First-principles data

Q: What does DFT (r2SCAN) give for Os3Si2TiZr3 in P-62m, #189?
A: The density is 10.54 g/cm³, the energy above competing phases is 83 meV/atom, the cohesive energy is 6.93 eV/atom and the states at Fermi level is 0.71 per eV per atom.

Task: estimate the r2SCAN+U result for RbCuCrF6 in I-4m2.
Answer: calculated band gap 1.07 eV